Calculated properties

- AlSb [#216], Zn_Al at the (111) intrinsic stacking fault, charge -1: r2SCAN (VASP) (remark: not checked against measurements; uncertain by about 0.005 eV from the potential step across the fault) dopant segregation energy at the site closest to the fault plane, taken from the side of the polar fault with the lower dopant energy, negative values meaning segregation is favored 0.018 eV, dopant segregation energy at the most favorable site near the fault, taken from the side of the polar fault with the lower dopant energy, negative values meaning segregation is favored 0.006 eV
- adsorbate-free β-Si3N4(0001), intact adsorbed BCl3, coverage 0.67 per nm²: r2SCAN on r2SCAN+rVV10 geometries (remark: the surface is metastable, as it has a lower form; at best metastable, as a reacted form is lower) adsorption-induced vacuum level shift ΔE_vac (relative to the surface without adsorbate) -0.61 eV
- TiN(111), with a full layer of O in the places of the next N, and H on one O in three, tetrakis(dimethylamido)zirconium adsorbed, 0.93 nm² cell: optB88-vdW//r2SCAN+rVV10 (remark: not checked against measurements; a lower, reacted state exists) ΔE_ads for the molecularly adsorbed state (negative = stable) -0.78 eV
- surface step Mo(CO)6* + O* → Mo(CO)5* + CO2* on an Mo(110) slab carrying 4.6 preadsorbed O atoms per nm², 1.75 nm² cell: r2SCAN+rVV10//rev-vdW-DF2 (remark: the same calculation in rev-vdW-DF2 missed its lab check on clean surfaces' barriers; the barrier may be too high, as the path starts above the reactants' lowest state) reaction barrier referenced to the separately adsorbed reactants 1.95 eV
- a-In–Ga–Zn–O with cation ratio In:Ga:Zn = 1:3:6, Zn atom (bonded to 4 O; 3.99 Å from the defect) at interstitial H (charge -1; as a hydroxyl; nearest metals Zn at 2.5 Å, Ga at 2.5 Å, In at 2.6 Å, Zn at 2.6 Å and Zn at 2.9 Å): HSE06 on r2SCAN geometries (remark: such values missed their lab check; a learned potential made the glass; metals trap two of the electrons, and in HSE06 such forms are almost never as stable as charge +1; includes a lasting rearrangement of the glass) C_Q(⁶⁷Zn) -11.6 MHz
- F atom transfer from adsorbed PF3 to the Al-terminated RuAl(100) surface, leaving PF2*: r2SCAN+rVV10//rev-vdW-DF2 (remark: the same calculation in rev-vdW-DF2 missed its lab check; the saddle has no imaginary mode on a rigid slab) transition-state energy relative to the gas-phase reactant -1.62 eV
- (0 1 1) TiSi surface [#62], outer planes as cut: Si2/Si2/Ti2/Ti2 at depths of 0.0/0.6/1.4/2.1 Å, axes: 6.5 × 3.6 × 5.0 Å: RPBE//rev-vdW-DF2 (remark: not checked against measurements) work function 4.91 eV
- gas-phase reaction GaH2(tBu) → GaH3 + Me2C=CH2: PBE0-D3(BJ) magnitude of the imaginary vibrational frequency at the first-order saddle point 888 cm^-1, transition-state C-H bond length (bond being broken) 1.653 Å, transition-state Ga-C bond length (bond being broken) 2.154 Å, TS Ga-H bond distance (bond being made) 1.666 Å